Computed values

Fe1 Ge3 Ni4 (P4/mmm)
functional: HSEsol
remark: doubtful
volume: 12 Å³ per atom

YSc2S3 (P-3m1)
functional: TM
volume: 19 Å³ per atom

Al1 O3 Si1 (P-31m)
functional: PBEsol
volume: 11 Å³ per atom

B7 N1 P6 (I-4m2)
functional: LDA
volume: 10 Å³ per atom

Ca1 Ni2 Sr1 Zn1 (Imm2)
functional: PET-OMat-S (machine-learned potential)
volume: 21 Å³ per atom

Ca2CdSe2F2 (P-4m2)
functional: r2SCAN
volume: 20 Å³ per atom

Cu1 O8 Pt1 Ru2 (Immm)
functional: PBEsol
volume: 10 Å³ per atom

Al1 As1 Ga4 P4 (Imm2), (010)-plane biaxial strain: +1.6%
functional: PBEsol
volume: 21 Å³ per atom

Cu1 Pd2 V1 (P4/mmm)
functional: r2SCAN
volume: 14 Å³ per atom

Pt2LiB (P-3m1)
functional: mBEEF
volume: 13 Å³ per atom

Ag2 As1 Cs4 P1 (Amm2)
functional: optB88-vdW
volume: 36 Å³ per atom

Cd4 S1 Se2 Te1 (C2/m)
functional: PET-OMAD-S (machine-learned potential)
volume: 23 Å³ per atom